Relaxed structures from a DFT study of Nb on Ag's site at the 1/2⟨110⟩ edge dislocation in Ag (Fm-3m)

They can include metastable forms and reference structures, such as a clean host or a free molecule. Learned potentials proposed many of the starting structures, and made any amorphous part.

The defect in the dipole's cell (Ag743Nb), relaxed in PBEsol with the first 502 atoms held:
744
Lattice="44.7243 0 0 0.0742 28.0606 2.4825 0 0 9.93" pbc="T T T"
Ag 17.828 1.309 0.727
Ag 14.84 1.382 0.706
Ag 21.371 8.113 0.733
Ag 26.768 0.944 0.816
Ag 29.738 0.881 0.825
Ag 32.713 0.858 0.827
Ag 35.686 0.871 0.828
Ag 38.652 0.923 0.821
Ag 41.619 1.02 0.801
Ag 23.794 1.052 0.793
Ag 20.813 1.187 0.76
Ag 2.205 8.219 0.763
Ag 18.615 8.267 0.823
Ag 4.942 8.344 0.886
Ag 15.89 8.344 0.969
Ag 7.666 8.354 1.034
Ag 10.408 8.318 1.119
Ag 13.159 8.323 1.093
Ag 7.291 3.689 1.427
Ag 10.323 3.689 1.405
Ag 13.361 3.683 1.412
Ag 16.388 3.652 1.448
Ag 22.384 3.413 1.539
Ag 1.283 3.509 1.516
Ag 19.396 3.549 1.497
Ag 4.277 3.631 1.471
Ag 28.517 10.221 1.529
Ag 31.339 10.193 1.513
Ag 34.165 10.188 1.512
Ag 36.99 10.206 1.524
Ag 39.812 10.262 1.542
Ag 28.304 3.215 1.581
Ag 31.247 3.175 1.585
Ag 34.188 3.17 1.587
Ag 37.128 3.201 1.586
Ag 25.353 3.294 1.567
Ag 40.073 3.27 1.574
Ag 43.03 3.377 1.551
Ag 25.702 10.288 1.553
Ag 22.903 10.407 1.585
Ag 42.62 10.367 1.566
Ag 20.121 10.562 1.635
Ag 39.712 17.345 1.584
Ag 25.831 17.373 1.585
Ag 17.342 10.686 1.708
Ag 23.053 17.515 1.652
Ag 20.268 17.665 1.696
Ag 17.464 17.769 1.726
Ag 14.562 10.723 1.789
Ag 8.808 5.973 2.09
Ag 11.844 5.965 2.076
Ag 14.892 5.957 2.115
Ag 32.773 19.72 2.148
Ag 17.975 5.896 2.209
Ag 5.738 5.956 2.161
Ag 30.025 19.703 2.204
Ag 35.52 19.691 2.205
Ag 41.464 5.625 2.344
Ag 23.972 5.651 2.331
Ag 44.409 5.737 2.311
Ag 21.005 5.773 2.288
Ag 2.676 5.865 2.253
Ag 32.761 12.556 2.338
Ag 27.299 19.698 2.344
Ag 38.246 19.675 2.345
Ag 29.819 5.511 2.363
Ag 32.726 5.492 2.366
Ag 35.631 5.503 2.367
Ag 38.542 5.545 2.361
Ag 26.904 5.562 2.354
Ag 27.154 12.611 2.386
Ag 29.958 12.569 2.353
Ag 35.565 12.558 2.35
Ag 38.371 12.588 2.378
Ag 24.356 12.707 2.422
Ag 41.173 12.672 2.41
Ag 21.567 12.853 2.458
Ag 18.78 12.996 2.5
Ag 24.57 19.807 2.48
Ag 40.269 26.726 2.541
Ag 25.29 26.754 2.535
Ag 22.306 26.885 2.501
Ag 19.326 27.015 2.471
Ag 16.354 27.112 2.452
Ag 15.985 13.076 2.55
Ag 21.801 19.961 2.551
Ag 18.983 20.08 2.573
Ag 31.277 26.631 2.572
Ag 34.289 26.625 2.573
Ag 37.287 26.649 2.564
Ag 28.276 26.666 2.561
Ag 19.32 1.252 3.226
Ag 13.339 1.399 3.183
Ag 16.335 1.353 3.197
Ag 31.307 7.837 3.17
Ag 34.17 7.833 3.171
Ag 25.595 7.933 3.179
Ag 28.447 7.867 3.174
Ag 37.033 7.854 3.174
Ag 39.893 7.911 3.177
Ag 22.768 8.042 3.195
Ag 42.737 8.008 3.181
Ag 0.821 8.142 3.21
Ag 28.582 14.949 3.192
Ag 31.373 14.935 3.154
Ag 34.161 14.929 3.153
Ag 36.953 14.933 3.188
Ag 25.787 15.014 3.243
Ag 39.749 14.986 3.238
Ag 28.253 0.907 3.305
Ag 31.225 0.865 3.309
Ag 34.2 0.86 3.31
Ag 37.169 0.891 3.308
Ag 25.282 0.993 3.289
Ag 40.134 0.966 3.295
Ag 22.304 1.118 3.26
Ag 43.105 1.082 3.269
Ag 19.987 8.192 3.252
Ag 3.578 8.291 3.299
Ag 22.998 15.146 3.287
Ag 20.211 15.298 3.324
Ag 17.251 8.322 3.375
Ag 6.304 8.363 3.445
Ag 17.415 15.407 3.36
Ag 20.63 22.358 3.43
Ag 17.692 22.455 3.404
Ag 14.527 8.338 3.522
Ag 23.609 22.231 3.481
Ag 9.034 8.334 3.572
Ag 11.785 8.315 3.603
Ag 26.657 22.117 3.568
Ag 38.895 22.092 3.571
Ag 29.737 22.073 3.653
Ag 32.779 22.068 3.678
Ag 35.819 22.06 3.653
Ag 5.781 3.67 3.93
Ag 8.806 3.692 3.894
Ag 11.843 3.686 3.887
Ag 14.876 3.675 3.91
Ag 32.771 17.316 3.92
Ag 35.542 17.3 3.949
Ag 23.871 3.349 4.037
Ag 41.549 3.32 4.047
Ag 44.516 3.442 4.017
Ag 20.892 3.481 4.002
Ag 2.778 3.575 3.977
Ag 17.894 3.609 3.955
Ag 27.108 10.249 4.022
Ag 29.928 10.204 4.002
Ag 32.752 10.188 3.993
Ag 35.578 10.193 3.999
Ag 38.402 10.228 4.015
Ag 24.3 10.341 4.05
Ag 41.218 10.309 4.035
Ag 27.222 17.332 4.026
Ag 30.001 17.311 3.951
Ag 38.321 17.31 4.025
Ag 26.83 3.249 4.058
Ag 29.776 3.19 4.066
Ag 32.718 3.168 4.068
Ag 35.658 3.181 4.069
Ag 38.599 3.23 4.064
Ag 44.016 10.436 4.065
Ag 21.511 10.482 4.09
Ag 24.442 17.438 4.104
Ag 18.733 10.634 4.151
Ag 15.952 10.715 4.233
Ag 21.663 17.594 4.159
Ag 18.868 17.723 4.195
Ag 22.225 24.591 4.223
Ag 19.252 24.716 4.192
Ag 13.175 10.72 4.3
Ag 31.262 24.349 4.346
Ag 34.299 24.343 4.347
Ag 28.23 24.369 4.316
Ag 37.328 24.352 4.319
Ag 25.218 24.456 4.268
Ag 16.433 5.937 4.64
Ag 7.278 5.972 4.6
Ag 10.327 5.968 4.559
Ag 13.363 5.963 4.571
Ag 31.397 19.716 4.645
Ag 34.149 19.71 4.645
Ag 19.499 5.839 4.736
Ag 4.199 5.92 4.693
Ag 28.363 5.532 4.842
Ag 31.273 5.498 4.847
Ag 34.178 5.494 4.849
Ag 37.086 5.52 4.848
Ag 25.441 5.602 4.827
Ag 40.001 5.581 4.837
Ag 22.495 5.708 4.795
Ag 42.932 5.678 4.812
Ag 1.173 5.801 4.769
Ag 31.359 12.56 4.825
Ag 34.163 12.555 4.823
Ag 36.968 12.568 4.845
Ag 28.661 19.69 4.751
Ag 36.885 19.673 4.752
Ag 28.556 12.584 4.85
Ag 39.773 12.623 4.877
Ag 25.754 12.651 4.886
Ag 22.96 12.776 4.922
Ag 25.937 19.738 4.901
Ag 17.839 27.069 4.942
Ag 20.174 12.93 4.96
Ag 17.383 13.045 5.007
Ag 23.192 19.886 5.006
Ag 20.397 20.026 5.048
Ag 26.782 26.703 5.033
Ag 38.779 26.68 5.037
Ag 23.798 26.817 5.001
Ag 20.815 26.952 4.968
Ag 29.774 26.643 5.051
Ag 32.783 26.625 5.056
Ag 35.791 26.632 5.053
Ag 32.767 14.932 5.63
Ag 35.556 14.927 5.65
Ag 20.813 1.187 5.725
Ag 17.828 1.309 5.692
Ag 14.84 1.382 5.671
Ag 29.877 7.848 5.654
Ag 32.739 7.832 5.652
Ag 35.602 7.84 5.655
Ag 27.019 7.895 5.659
Ag 38.464 7.878 5.658
Ag 24.177 7.982 5.667
Ag 41.318 7.954 5.66
Ag 21.371 8.113 5.698
Ag 44.147 8.07 5.673
Ag 2.206 8.219 5.728
Ag 29.979 14.938 5.652
Ag 38.352 14.95 5.695
Ag 27.184 14.973 5.7
Ag 24.391 15.073 5.749
Ag 26.768 0.944 5.781
Ag 29.738 0.881 5.79
Ag 32.713 0.858 5.792
Ag 35.686 0.87 5.793
Ag 38.651 0.923 5.786
Ag 41.619 1.02 5.766
Ag 23.794 1.052 5.758
Ag 18.615 8.267 5.788
Ag 21.605 15.224 5.789
Ag 18.814 15.36 5.824
Ag 4.942 8.344 5.851
Ag 15.89 8.344 5.934
Ag 22.113 22.297 5.934
Ag 19.157 22.411 5.897
Ag 7.666 8.354 5.999
Ag 25.123 22.168 6.002
Ag 10.408 8.318 6.084
Ag 13.159 8.323 6.058
Ag 28.201 22.086 6.099
Ag 37.353 22.067 6.1
Ag 31.261 22.07 6.155
Ag 34.295 22.064 6.155
Ag 4.277 3.631 6.436
Ag 7.291 3.689 6.392
Ag 10.324 3.689 6.37
Ag 13.361 3.683 6.378
Ag 16.388 3.652 6.413
Ag 31.386 17.315 6.411
Ag 34.156 17.31 6.41
Ag 28.304 3.215 6.546
Ag 25.353 3.294 6.532
Ag 40.073 3.27 6.54
Ag 22.384 3.413 6.504
Ag 43.03 3.377 6.516
Ag 1.283 3.509 6.481
Ag 19.396 3.549 6.462
Ag 28.517 10.221 6.494
Ag 31.34 10.193 6.478
Ag 34.165 10.188 6.477
Ag 36.99 10.206 6.489
Ag 25.702 10.289 6.518
Ag 39.812 10.262 6.507
Ag 42.62 10.367 6.531
Ag 28.612 17.314 6.467
Ag 36.931 17.296 6.466
Ag 39.712 17.345 6.549
Ag 25.831 17.373 6.55
Ag 31.247 3.175 6.55
Ag 34.188 3.17 6.552
Ag 37.128 3.201 6.55
Ag 22.903 10.407 6.55
Ag 20.121 10.562 6.6
Ag 23.053 17.515 6.617
Ag 17.343 10.687 6.673
Ag 20.268 17.665 6.661
Ag 17.464 17.769 6.691
Ag 23.719 24.522 6.727
Ag 20.736 24.657 6.689
Ag 17.773 24.765 6.664
Ag 14.563 10.723 6.754
Ag 32.781 24.347 6.833
Ag 35.816 24.342 6.819
Ag 26.722 24.403 6.775
Ag 29.744 24.354 6.817
Ag 38.835 24.379 6.779
Ag 11.843 5.965 7.041
Ag 5.738 5.956 7.126
Ag 8.807 5.973 7.055
Ag 14.893 5.957 7.08
Ag 32.773 19.72 7.113
Ag 2.676 5.865 7.218
Ag 17.974 5.896 7.174
Ag 30.026 19.703 7.169
Ag 35.52 19.691 7.17
Ag 29.819 5.511 7.328
Ag 32.726 5.492 7.331
Ag 35.631 5.503 7.332
Ag 38.542 5.546 7.326
Ag 26.904 5.562 7.319
Ag 41.464 5.625 7.309
Ag 23.972 5.651 7.296
Ag 44.409 5.737 7.276
Ag 21.005 5.773 7.252
Ag 29.958 12.569 7.318
Ag 32.761 12.556 7.303
Ag 35.565 12.558 7.314
Ag 38.371 12.589 7.343
Ag 27.299 19.698 7.309
Ag 38.246 19.675 7.31
Ag 27.154 12.611 7.351
Ag 24.356 12.707 7.386
Ag 41.173 12.673 7.375
Ag 21.567 12.853 7.423
Ag 24.57 19.807 7.445
Ag 19.326 27.015 7.436
Ag 16.354 27.112 7.416
Ag 18.78 12.996 7.465
Ag 15.985 13.076 7.515
Ag 21.801 19.961 7.516
Ag 18.983 20.08 7.538
Ag 31.277 26.631 7.537
Ag 34.289 26.625 7.538
Ag 37.287 26.649 7.529
Ag 28.276 26.666 7.526
Ag 40.269 26.726 7.506
Ag 25.29 26.754 7.5
Ag 22.306 26.885 7.466
Ag 13.339 1.398 8.148
Ag 31.307 7.837 8.135
Ag 34.17 7.833 8.136
Ag 25.595 7.933 8.144
Ag 28.447 7.867 8.139
Ag 37.033 7.854 8.139
Ag 39.893 7.911 8.141
Ag 42.737 8.008 8.146
Ag 31.374 14.934 8.119
Ag 34.161 14.929 8.118
Ag 22.304 1.118 8.225
Ag 43.105 1.082 8.234
Ag 19.32 1.252 8.191
Ag 16.335 1.353 8.162
Ag 22.768 8.043 8.16
Ag 0.821 8.142 8.175
Ag 19.987 8.192 8.217
Ag 28.582 14.949 8.157
Ag 36.954 14.932 8.153
Ag 25.787 15.014 8.208
Ag 39.749 14.986 8.203
Ag 28.253 0.907 8.27
Ag 31.225 0.865 8.274
Ag 34.2 0.86 8.275
Ag 37.169 0.891 8.273
Ag 25.282 0.993 8.254
Ag 40.134 0.966 8.26
Ag 3.578 8.291 8.264
Ag 17.251 8.322 8.34
Ag 22.998 15.146 8.252
Ag 20.211 15.298 8.289
Ag 17.414 15.407 8.325
Ag 6.304 8.363 8.41
Ag 23.609 22.231 8.445
Ag 20.63 22.358 8.395
Ag 17.692 22.455 8.369
Ag 9.034 8.333 8.537
Ag 14.527 8.338 8.487
Ag 26.657 22.117 8.533
Ag 38.895 22.092 8.536
Ag 11.785 8.315 8.568
Ag 29.736 22.073 8.618
Ag 32.778 22.068 8.644
Ag 35.819 22.06 8.618
Ag 2.778 3.575 8.942
Ag 17.894 3.609 8.92
Ag 5.782 3.67 8.895
Ag 8.805 3.692 8.86
Ag 11.843 3.686 8.852
Ag 14.877 3.675 8.874
Ag 30 17.311 8.915
Ag 32.771 17.316 8.884
Ag 35.542 17.3 8.913
Ag 26.83 3.249 9.023
Ag 29.776 3.19 9.031
Ag 32.718 3.168 9.033
Ag 35.658 3.181 9.034
Ag 38.599 3.23 9.029
Ag 23.871 3.349 9.002
Ag 41.55 3.319 9.012
Ag 44.516 3.442 8.982
Ag 20.893 3.481 8.967
Ag 27.108 10.249 8.987
Ag 29.928 10.204 8.967
Ag 32.752 10.188 8.958
Ag 35.578 10.193 8.964
Ag 38.402 10.228 8.98
Ag 24.3 10.341 9.015
Ag 41.218 10.309 9
Ag 44.016 10.436 9.03
Ag 27.222 17.332 8.99
Ag 38.321 17.309 8.989
Ag 21.51 10.483 9.055
Ag 18.732 10.634 9.116
Ag 24.442 17.438 9.068
Ag 21.663 17.594 9.123
Ag 15.952 10.715 9.198
Ag 18.868 17.723 9.159
Ag 25.218 24.456 9.233
Ag 22.225 24.591 9.188
Ag 19.252 24.716 9.157
Ag 13.175 10.721 9.265
Ag 31.262 24.349 9.311
Ag 34.3 24.343 9.312
Ag 28.231 24.369 9.281
Ag 37.328 24.352 9.284
Ag 10.328 5.968 9.524
Ag 13.363 5.963 9.535
Ag 16.434 5.937 9.606
Ag 7.278 5.973 9.566
Ag 31.397 19.716 9.609
Ag 34.149 19.71 9.609
Ag 1.173 5.801 9.734
Ag 19.5 5.839 9.701
Ag 4.199 5.92 9.658
Ag 28.661 19.69 9.715
Ag 36.885 19.673 9.716
Ag 28.363 5.532 9.807
Ag 31.273 5.498 9.812
Ag 34.178 5.494 9.814
Ag 37.086 5.52 9.813
Ag 25.441 5.602 9.792
Ag 40.001 5.581 9.802
Ag 22.495 5.708 9.76
Ag 42.932 5.678 9.777
Ag 28.556 12.584 9.816
Ag 31.36 12.56 9.79
Ag 34.163 12.555 9.788
Ag 36.968 12.568 9.81
Ag 39.773 12.623 9.842
Ag 25.754 12.651 9.851
Ag 22.961 12.776 9.887
Ag 20.174 12.93 9.925
Ag 25.937 19.739 9.865
Ag 20.815 26.952 9.932
Ag 17.839 27.069 9.906
Ag 17.383 13.045 9.972
Ag 23.192 19.886 9.97
Ag 20.397 20.026 10.012
Ag 29.774 26.643 10.015
Ag 32.783 26.625 10.02
Ag 35.791 26.632 10.017
Ag 26.782 26.703 9.997
Ag 38.779 26.68 10.001
Ag 23.798 26.817 9.965
Ag 29.877 7.848 10.619
Ag 32.739 7.832 10.617
Ag 35.602 7.84 10.62
Ag 27.019 7.895 10.624
Ag 38.464 7.878 10.623
Ag 24.177 7.982 10.632
Ag 41.318 7.954 10.625
Ag 44.147 8.07 10.638
Ag 29.979 14.938 10.616
Ag 32.767 14.932 10.595
Ag 35.557 14.928 10.613
Ag 38.352 14.95 10.66
Ag 27.184 14.973 10.664
Ag 24.391 15.073 10.713
Ag 21.605 15.224 10.753
Ag 18.814 15.36 10.788
Ag 22.113 22.297 10.898
Ag 19.158 22.411 10.861
Ag 25.123 22.168 10.966
Ag 28.2 22.085 11.064
Ag 31.261 22.07 11.119
Ag 34.295 22.064 11.119
Ag 37.354 22.067 11.065
Ag 28.612 17.314 11.432
Ag 31.387 17.315 11.375
Ag 34.156 17.31 11.374
Ag 36.93 17.296 11.43
Ag 17.773 24.765 11.628
Ag 26.722 24.403 11.739
Ag 38.835 24.379 11.743
Ag 23.719 24.522 11.691
Ag 20.736 24.657 11.653
Ag 32.781 24.346 11.797
Ag 35.816 24.342 11.783
Ag 29.744 24.354 11.781
Ag 2.853 1.277 0.739
Ag 5.831 1.373 0.711
Ag 8.821 1.406 0.699
Ag 11.837 1.41 0.7
Ag 44.592 1.151 0.773
Ag 0.684 10.511 1.604
Ag 3.463 10.661 1.667
Ag 6.243 10.734 1.748
Ag 42.489 17.479 1.653
Ag 0.55 17.631 1.697
Ag 3.35 17.746 1.724
Ag 6.171 17.821 1.738
Ag 14.647 17.823 1.748
Ag 9.019 10.732 1.816
Ag 11.791 10.716 1.832
Ag 8.999 17.842 1.757
Ag 11.822 17.844 1.76
Ag 43.965 12.809 2.443
Ag 7.436 27.151 2.445
Ag 10.413 27.184 2.446
Ag 13.383 27.162 2.446
Ag 2.026 12.958 2.481
Ag 4.818 13.069 2.527
Ag 40.978 19.775 2.482
Ag 43.25 26.848 2.509
Ag 1.498 26.987 2.48
Ag 4.474 27.086 2.456
Ag 7.613 13.107 2.576
Ag 10.404 13.102 2.603
Ag 13.191 13.099 2.594
Ag 43.745 19.926 2.559
Ag 1.836 20.053 2.569
Ag 4.691 20.142 2.577
Ag 7.546 20.19 2.579
Ag 10.416 20.203 2.577
Ag 13.275 20.192 2.586
Ag 16.134 20.155 2.579
Ag 1.36 1.217 3.238
Ag 4.341 1.331 3.209
Ag 7.324 1.395 3.189
Ag 10.328 1.411 3.18
Ag 42.539 15.107 3.281
Ag 0.603 15.262 3.317
Ag 3.396 15.385 3.35
Ag 6.198 15.452 3.387
Ag 9.003 15.478 3.408
Ag 11.806 15.478 3.413
Ag 14.612 15.459 3.393
Ag 0.195 22.325 3.435
Ag 3.133 22.431 3.407
Ag 6.052 22.505 3.395
Ag 8.962 22.537 3.39
Ag 11.868 22.541 3.389
Ag 14.776 22.515 3.391
Ag 41.94 22.198 3.485
Ag 2.073 10.59 4.116
Ag 41.101 17.404 4.104
Ag 4.852 10.708 4.188
Ag 43.879 17.556 4.16
Ag 1.948 17.695 4.194
Ag 4.761 17.79 4.213
Ag 7.583 17.837 4.231
Ag 10.409 17.847 4.243
Ag 13.236 17.836 4.238
Ag 16.057 17.801 4.221
Ag 43.328 24.555 4.231
Ag 1.575 24.684 4.196
Ag 4.53 24.783 4.178
Ag 7.473 24.844 4.169
Ag 16.298 24.805 4.174
Ag 10.413 24.866 4.166
Ag 13.354 24.853 4.171
Ag 7.633 10.737 4.269
Ag 10.406 10.72 4.315
Ag 40.337 24.427 4.272
Ag 42.57 12.735 4.908
Ag 0.634 12.888 4.943
Ag 39.61 19.711 4.902
Ag 2.988 27.041 4.948
Ag 5.954 27.133 4.927
Ag 14.869 27.143 4.93
Ag 8.922 27.171 4.927
Ag 11.895 27.172 4.928
Ag 3.421 13.021 4.986
Ag 6.216 13.088 5.037
Ag 42.354 19.851 5.01
Ag 41.759 26.784 5.008
Ag 44.74 26.915 4.976
Ag 9.009 13.106 5.076
Ag 11.797 13.103 5.086
Ag 14.588 13.091 5.057
Ag 0.427 19.993 5.052
Ag 3.252 20.1 5.06
Ag 17.56 20.122 5.059
Ag 6.118 20.168 5.062
Ag 8.99 20.198 5.065
Ag 11.842 20.2 5.067
Ag 14.706 20.178 5.064
Ag 44.594 1.149 5.737
Ag 2.852 1.276 5.705
Ag 5.831 1.37 5.678
Ag 8.822 1.405 5.665
Ag 11.835 1.408 5.664
Ag 41.146 15.038 5.743
Ag 43.932 15.183 5.782
Ag 1.997 15.328 5.818
Ag 4.796 15.429 5.847
Ag 16.014 15.438 5.86
Ag 7.601 15.473 5.878
Ag 10.406 15.479 5.898
Ag 13.21 15.47 5.888
Ag 43.437 22.262 5.938
Ag 1.669 22.38 5.9
Ag 4.595 22.468 5.881
Ag 7.507 22.521 5.873
Ag 10.414 22.541 5.87
Ag 13.321 22.531 5.872
Ag 16.232 22.489 5.878
Ag 40.427 22.137 6.006
Ag 0.684 10.511 6.568
Ag 3.464 10.659 6.632
Ag 42.489 17.478 6.618
Ag 6.002 24.822 6.647
Ag 6.243 10.73 6.715
Ag 0.548 17.63 6.662
Ag 3.352 17.747 6.685
Ag 6.171 17.813 6.703
Ag 8.997 17.843 6.719
Ag 11.824 17.843 6.724
Ag 14.647 17.822 6.713
Ag 41.835 24.488 6.732
Ag 0.095 24.621 6.694
Ag 3.055 24.739 6.668
Ag 14.826 24.834 6.654
Ag 8.942 24.86 6.65
Ag 11.881 24.861 6.651
Ag 9.019 10.729 6.781
Ag 11.792 10.715 6.795
Ag 43.964 12.809 7.407
Ag 2.024 12.953 7.445
Ag 40.977 19.775 7.448
Ag 1.503 26.982 7.445
Ag 4.474 27.086 7.42
Ag 7.436 27.151 7.409
Ag 10.409 27.177 7.41
Ag 13.382 27.162 7.41
Ag 4.818 13.068 7.491
Ag 7.613 13.106 7.54
Ag 43.745 19.925 7.517
Ag 1.836 20.051 7.548
Ag 4.69 20.137 7.544
Ag 7.546 20.185 7.546
Ag 13.275 20.192 7.545
Ag 16.134 20.155 7.545
Ag 43.25 26.848 7.473
Ag 10.407 13.096 7.569
Ag 13.192 13.099 7.558
Ag 10.416 20.201 7.556
Ag 10.326 1.409 8.144
Ag 1.362 1.214 8.202
Ag 4.341 1.329 8.173
Ag 7.324 1.393 8.153
Ag 42.541 15.108 8.247
Ag 0.601 15.259 8.283
Ag 3.393 15.379 8.312
Ag 6.198 15.455 8.347
Ag 9.007 15.472 8.371
Ag 11.808 15.476 8.379
Ag 14.61 15.46 8.359
Ag 41.943 22.198 8.448
Ag 0.197 22.324 8.4
Ag 3.13 22.432 8.37
Ag 6.053 22.495 8.362
Ag 8.964 22.538 8.352
Ag 11.865 22.539 8.354
Ag 14.775 22.514 8.356
Ag 2.074 10.59 9.081
Ag 41.103 17.404 9.069
Ag 43.882 17.558 9.127
Ag 4.531 24.78 9.14
Ag 7.472 24.84 9.132
Ag 16.298 24.805 9.14
Ag 10.413 24.866 9.134
Ag 13.355 24.853 9.132
Ag 4.852 10.709 9.154
Ag 7.633 10.738 9.234
Ag 1.95 17.694 9.157
Ag 4.761 17.791 9.177
Ag 7.583 17.839 9.196
Ag 10.409 17.845 9.206
Ag 13.233 17.837 9.204
Ag 16.055 17.801 9.185
Ag 40.337 24.427 9.238
Ag 43.327 24.556 9.193
Ag 1.576 24.684 9.164
Ag 10.405 10.721 9.28
Ag 42.57 12.735 9.874
Ag 0.633 12.885 9.908
Ag 3.422 13.024 9.95
Ag 39.605 19.709 9.867
Ag 44.739 26.917 9.94
Ag 2.991 27.036 9.914
Ag 5.955 27.127 9.895
Ag 14.87 27.143 9.894
Ag 8.92 27.166 9.892
Ag 11.896 27.174 9.892
Ag 6.216 13.094 10
Ag 9.009 13.109 10.041
Ag 14.589 13.091 10.022
Ag 42.347 19.851 9.974
Ag 0.411 19.994 10.017
Ag 3.262 20.101 10.024
Ag 17.565 20.122 10.023
Nb 6.118 20.165 10.026
Ag 8.979 20.198 10.029
Ag 11.857 20.2 10.032
Ag 14.712 20.178 10.029
Ag 41.758 26.784 9.972
Ag 11.798 13.1 10.052
Ag 41.146 15.038 10.707
Ag 43.932 15.183 10.749
Ag 1.997 15.328 10.78
Ag 4.796 15.431 10.814
Ag 16.014 15.439 10.824
Ag 7.6 15.474 10.845
Ag 4.598 22.465 10.845
Ag 7.507 22.52 10.84
Ag 10.414 22.543 10.837
Ag 13.319 22.531 10.836
Ag 16.232 22.489 10.843
Ag 10.406 15.478 10.86
Ag 13.211 15.469 10.856
Ag 43.437 22.262 10.903
Ag 1.668 22.382 10.866
Ag 40.428 22.136 10.969
Ag 3.051 24.743 11.635
Ag 6.002 24.818 11.617
Ag 14.824 24.833 11.618
Ag 8.947 24.867 11.618
Ag 11.883 24.864 11.615
Ag 41.836 24.487 11.697
Ag 0.092 24.623 11.659
